Crystal  System  Functional  Remark  Result
β-Si3N4(0001) with NH2 and NH coverages of 6.0 and 6.0 nm⁻²  band of the symmetric Si-N stretch of N bonded to Hf and two Si (mixed with the Si-N stretch of NH bonded to Hf and Si; one mode per cell) at the reacting site after the step N-H* + N-Hf(NH2)3* → (N)2Hf(NH2)2* + NH3 (earlier: HfCl4 binds at N-H and loses Cl as HCl, then NH3 replaces the grafted group's Cl with NH2, releasing HCl (three times)), A_cell = 1.5 nm²  PBEsol  not checked against measurements; the product may have lower forms  IR band intensity per simulation cell (electric field along the surface normal) 3.4 km/mol
bare (110)-oriented Mo  band of the C-O stretch of O bonded to C and two Mo (the 3rd highest in wavenumber of 3 such; one mode per cell) at the reacting site after the step Ru(dmbd)(CO)3 → Ru(dmbd)(CO)2* + CO* (dmbd = 2,3-dimethylbutadiene), A_cell = 1.1 nm²  PBEsol  not checked against measurements; the product may have lower forms  IR band intensity per simulation cell (electric field along the surface normal) 2.7 km/mol
α-cristobalite SiO2(101) slab bearing 4.9 single silanols (≡Si-OH) per square nanometer of surface  band of the O-H stretch of weakly hydrogen-bonded OH bonded to Si (the higher in wavenumber of 2 such; one mode per cell) at the reacting site before the step Hf-O-H* + AlMe3 → Hf-O-AlMe2* + CH4 (earlier: HfCl4 binds at O-H and loses Cl as HCl, then H2O replaces the grafted group's Cl with OH, releasing HCl (three times)), A_cell = 1.6 nm²  rev-vdW-DF2  not checked against measurements  IR band intensity per simulation cell (electric field along the surface normal) 2.9 km/mol
hydroxylated monoclinic HfO2(-111) with terminal and bridging OH densities of 2.3 and 2.3 nm⁻² respectively  band of the O-H stretch of OH bonded to Hf (one mode per cell) at the reacting site before the step O-H* + GaEt3 → O-GaEt2* + C2H6, A_cell = 1.3 nm²  PBEsol  not checked against measurements  IR band intensity per simulation cell (electric field along the surface normal) 10 km/mol
(2×1)-reconstructed Si(100) surface with each dimer atom capped by a single H  band of the bend of CH bonded to two C (mixed with the C-C stretch of CH bonded to two C; the 3rd highest in wavenumber of 7 such; 2 modes per cell) at the reacting site after the step Si-H* + CoCp2 → Si-C5H5* + CoH(C5H5), A_cell = 1.2 nm²  PBEsol  not checked against measurements; the product may have lower forms; rough, from few k-points  in-plane infrared intensity Ix + Iy per cell 26 km/mol
hydroxyl-covered (0001) face of alpha-Al2O3 with 15.3 bridged OH groups/nm²  band of the umbrella of CH3 bonded to O (mixed with the antisymmetric deformation of CH3 bonded to O; 2 modes per cell) at the reacting site after the step O-H* + SiPh(OMe)3 → O-SiPh(OMe)2* + MeOH, A_cell = 1.4 nm²  r2SCAN+rVV10  not checked against measurements; the product may have lower forms  IR band intensity per simulation cell (electric field along the surface normal) 1.2 km/mol